- cubic Ba6MgPbO2 [Fm-3m, #225]: r2SCAN+D3(BJ) (remark: doubtful) E_mix (ref. Ba3MgO and Ba3PbO, both Pm-3m) 27.51 meV/atom
- Ba2LaTaO6 [R-3]: DD-r2SCANH calculated maximum bandgap in the neighbourhood of the Fermi energy 5.911 eV, calculated energy of the lowest unoccupied state relative to the highest occupied state 5.911 eV
- rhombohedral Nb2W3Mo2 [R-3m, #166], neutral Mo on the Nb site (MoNb), 28-atom simulation cell: r2SCAN-L DOS near E_F (about ±0.4 eV) 0.462 states/eV per atom
- Sr3ZrAl2O9 [P-3m1]: DFT-r2SCAN lattice parameter along the a axis 5.521 Å, cell parameter along the c axis 6.804 Å
- monoclinic Cs4IrO4 [C2/m, #12]: DFT-PBEsol net magnetization 0.33 Bohr magnetons per atom
- Ta2Nb2As3P5 [P1]: DFT-PBEsol bulk elastic modulus 159 GPa
- tetragonal ordered Fe3Ga0.2Al0.8 [P4/mmm, #123], Fe-site Os (OsFe) (site 3 of 6), doped with 3.33% osmium: DFT-PBEsol DOS near E_F (about ±0.4 eV) 0.743 states/eV per atom, spin polarization ratio near the Fermi energy -21.77 %, total magnetization of the cell 66.05 μ_B, highest spin magnetic moment among all atomic sites 2.355 μ_B
- orthorhombic Ag2HgSI2 [Cmc2_1, #36]: PET-OMAD-S (machine-learned potential) E_form -0.28 eV/atom